Task: estimate the r2SCAN result for PaO(IO4) (space group P21).
Answer: ε(0) 39.3

Task: estimate the r2SCAN result for cubic InPtTa (space group F-43m, No. 216).
Answer: ε(0) 25.9

Q: What does r2SCAN+rVV10 give for Cs2AgCuI4 (space group P-4m2)?
A: The ε(0) is 6.7.

Task: estimate the r2SCAN result for orthorhombic Ta2Bi2PbO9 (space group Fmm2, No. 42).
Answer: ε(0) 72.9
As measured, Ta2Bi2PbO9 (orthorhombic, Cmc21) has a static permittivity of 180 (ceramic, 298 K, approximate).

Task: estimate the r2SCAN result for orthorhombic indium(II) sulfide (space group Pnnm, No. 58).
Answer: ε(0) 13.6

Task: estimate the r2SCAN result for rhombohedral cesium metatantalate (space group R3m, No. 160).
Answer: ε(0) 14.2

Q: What does r2SCAN give for trigonal potassium hexafluoroplumbate(IV) (space group P31c, No. 159)?
A: The ε(0) is 6.3.

Task: estimate the r2SCAN result for orthorhombic yttrium oxytungstate (space group P2_12_12_1, No. 19).
Answer: ε(0) 23.5